DFT results

| Formula | Symmetry | Case | Functional | WF [eV] |
|---|---|---|---|---|
| hexagonal NdMgGa | P-62m | (10-10)-oriented surface, top layer NdMgGa, then Mg | r2SCAN | 3.21 |